Computed values

When a V_As–F complex near the interface of Al$_{2}$O$_{3}$ with In-terminated InAs(001) (2.0 Å into the InAs from interface 1, the upper cation-terminated (001) face of InAs against Al2O3) is calculated with HSE (remark: one site in one model; a nearby site is lower; a lower state of another sort isn't counted; includes a wider rearrangement of the stack; the defect moves or rebonds away from this site; its depth differs with its charge; not checked against measurements), the dissociation energy to interstitial F 7.3 Å inside the InAs, Fermi level at the bottom of the InAs conduction band is 1.16 eV.